DFT results

Task: estimate the r2SCAN meta-GGA result for Re2Si (P63/mmc, No. 194).
Answer: density 15.72 g/cm³, cohesive energy 6.67 eV/atom and states at Fermi level 0.71 per eV per atom

Task: estimate the r2SCAN+rVV10 result for Mg3Ga2As4 (P-3m1, No. 164).
Answer: density 4.20 g/cm³, cohesive energy 3.05 eV/atom and states at Fermi level 0.172 per eV per atom